Calculated properties

Task: estimate the HSE06+BSE result for C$_2$ZnN$_2$Se$_2$ (space group C2/m, #12) (0.5 GPa).
Answer: binding energy E$_b$ of the lowest-energy direct exciton 0.748 eV

Q: What does HSE06+BSE give for SrInAlF$_6$ (space group P312, #149) (at the lattice parameters of CaInAlF$_6$)?
A: The binding energy E$_b$ of the lowest-energy direct exciton is 1.185 eV, the spectral position of the lowest-energy bright exciton is 3.790 eV and the refractive index at 589 nm including excitonic effects is 1.773.